Compound	Space group	System	Functional	Remark	Energy relative to the P3m1 order with 6% unlike pairs [meV/atom]
Mo2Se3Te	P3m1	P3m1 order with 24% unlike pairs	optB88-vdW	doubtful: it includes the strain energy of another functional's geometry	-0.025